Calculated properties

At the DFT-LDA level, zb-AlN:Ga with Ga on 66.7% of cation sites (fully relaxed, single Ga32Al16N48 SQS) (remark: not checked against measurements) shows a relative energy (wurtzite phase = 0) of 17.0 meV per formula unit.